With r2SCAN, we obtain for orthorhombic KNaNbO6Ta in Pmm2, orthorhombic (remark: doubtful: it includes the strain energy of another functional's geometry) an excess enthalpy over a mechanical mixture of P4mm K2TaNbO6 and P4mm Na2TaNbO6 of 2.015 meV atom⁻¹.